H2 Na6 Se1 Te1 in Fm-3m, no. 225 / OFR2 / electron effective mass m*: 0.32 m_0
Al2 Au1 Ga1 La1 in Imm2, no. 44, (100) surface, slab thickness = 6.5 Å / HSE03 / E_vac − EF: 3.91 eV
copper germanium sulphide (Cu2GeS3) in Imm2, no. 44 / GAM / electronic density of states near the Fermi level (within about 0.4 eV): 0.103 states/eV per atom
NbW3Mo in Fmm2, (010) surface, 4.5 Å film / rev-vdW-DF2 (remark: doubtful: it includes the strain energy of another functional's geometry) / surface energy γ: 3.24 J/m2
Ti3 W2 Zn1 in P4/mmm, no. 123, (110) surface, slab thickness = 6.7 Å / GGA-PBEsol / surface energy γ: 2.44 J/m2
TlSbTe2 in C2/m / Hartree-Fock / computed E_gap: 4.18 eV
Al2 Co1 Ru2 in I4/mmm, no. 139, (101) surface, slab thickness = 9.0 Å / r²SCAN / surface energy γ: 2.68 J/m2
Hf2 Se8 Sn1 Zr1 in P3m1, no. 156, In-on-Sn substitution, sublattice concentration 1/4 / HSE06+D3(BJ) (remark: doubtful) / M_tot per cell: 1 μ_B
Ge4 Ni2 Ti1 Zr1 in P4mm, no. 99 / r²SCAN / electronic density of states near the Fermi level (within about 0.4 eV): 0.655 states/eV per atom
TiIrCuAl in F-43m, (110) surface, 8.5 Å film / vdW-DF-cx / E_vac − EF: 4.09 eV
Au8 In3 in C2/m, no. 12, Sn-on-In substitution (next to 11 Au and 1 In), sublattice concentration 1/9 / GGA-PBEsol / energy of substitution: 0.28 eV
In2Se in P-3m1 / r²SCAN / lattice parameter a: 4.175 Å / c lattice constant: 5.502 Å
L12 VRh3 / vdW-DF-cx / electronic density of states near the Fermi level (within about 0.4 eV): 0.752 states/eV per atom
Cd3 Mg2 S3 Se2 in R3m, no. 160 / HSE / volume: 25.7 A^3/atom
Au2 Rh1 Sc1 in P4/mmm, no. 123, Lu-on-Sc substitution, sublattice concentration 1/8 / r²SCAN / energy of substitution: -0.08 eV
Cr2 Cu1 Ti6 V6 in Fmmm, no. 69 / r2SCAN+rVV10 (remark: doubtful) / electronic density of states near the Fermi level (within about 0.4 eV): 1.166 states/eV per atom / spin polarisation near the Fermi level: -20.30 % / maximum atom-resolved spin moment: 2.622 μ_B